Calculated properties

[r²SCAN] V4C3 (space group R-3m): E_f = -0.58 eV/atom